Calculated properties

Compound & Symmetry & System & Functional & Result & experimental value \\
\hline
Cl$_2$Sr & Pnnm & (100) facet, 16.5 Å thick & HSE06@PBE & calculated energy band gap 6.3 eV & bulk Cl2Sr (Fm-3m): band gap = 7.5 eV \\
ordered HgSe$_{0.8}$Te$_{0.2}$ & I-4m2 & (100) facet, 4.4 Å thick & HSE06 hybrid DFT & calculated energy band gap 1.7 eV & - \\
Hg4TiGeSe8 & C2 & - & r2SCAN meta-GGA & m$_h$* (harmonic average over directions) 1.006 m_e; ΔE$_{mix}$ vs. I-4 Hg$_2$GeSe$_4$ and I-4 Hg$_2$TiSe$_4$ 0.121 meV atom⁻¹ & - \\
RbLaO2 & R-3m & neutral Rb vacancy, 28-atom cell & DFT (PBE) & mean outward displacement of first-shell atoms from the defect site 0.103 Å; largest atomic shift in the host crystal 0.105 Å & - \\